{"compound": "bare silicon (100) with p(2×2) dimer buckling", "system": "one impact of a neutral 25 eV H atom, normally incident, aimed 1.79 Å from a top-layer Si atom and 0.84 Å from one 1.4 Å deep, substrate temperature 0 K, depths relative to the highest substrate atom, negative above it", "method": "r2SCAN molecular dynamics", "remark": "the pseudopotentials make the closest collision's repulsion too low; one trajectory, not a mean", "PE gain (t = 60.9 fs) [eV]": 4.43}
{"compound": "bare a-Al2O3", "system": "one impact of a neutral 25 eV Ar atom, impinging along the normal 0.1 Å from the top atom (O), path 0.10 Å from O at the top and 1.49 Å from Al sunk 0.5 Å below the top, 0 K substrate, depth positive below the host's top atom, negative above", "method": "r2SCAN molecular dynamics", "remark": "the total energy wasn't well conserved; one trajectory, not a mean; a learned potential made the glass", "PE gain (t = 1.2 fs) [eV]": -0.01, "PE gain (t = 7.1 fs) [eV]": 0.18, "PE gain (t = 13.1 fs) [eV]": 2.01, "PE gain (t = 19.8 fs) [eV]": 8.52, "PE gain (t = 21.4 fs) [eV]": 9.14, "PE gain (t = 31.9 fs) [eV]": 8.50}